Simulation summary

compound  symmetry  theory  average volume per atom [Å3/atom]
PtSnSe  Pmn2_1, No. 31  PBE  22.3
Na2PtSe2  Cmc2_1, No. 36  r²SCAN  22.5
Zr5Pb3B  P6_3/mcm, No. 193  PBEsol  20.6
TlNbF6  R-3m, No. 166  r²SCAN  16.9
BaIn2As2  R-3m  PBE  31.1
NaMoOF2  Imma, No. 74  r²SCAN  12.8
CsLuZnO3  Cmcm  r²SCAN+rVV10  15.5
Ba2LaSc3O8  P4/mmm, No. 123  PBE  15.1
Ti2Ta7Ir11  P4/mmm, No. 123  PBE  15.7
Li4Ca3Si2N6  P-1, No. 2  PBEsol  11.0
LiAgCuF4  I-4, No. 82  r²SCAN  13.2
Gd3Cu3Sb4  I-43d  r²SCAN+rVV10  21.9
CsFeCoAs2  P4/nmm, No. 129  r²SCAN  22.6
FeCo2B  I-4, No. 82  PBE  9.4
UFeAl  Cmcm, No. 63  r²SCAN  16.7
LiTi2V2O6  C2, No. 5  r²SCAN  9.7
BaMn3S4  P2/c, No. 13  PBE  24.4
BaSr2Cl6  P-3m1, No. 164  r²SCAN+rVV10  29.4
Ba3MnTe4Br  I4/mcm  PBE  36.4
NiBe4B  R3m, No. 160  r²SCAN  7.5
sodium hydroselenide  Cc, No. 9  r²SCAN  24.9
Li4IrO4  Pmmm, No. 47  r²SCAN  10.6
GdScIr4  F-43m, No. 216  r²SCAN  17.4
LiTlF4  P2_12_12, No. 18  PBE  13.7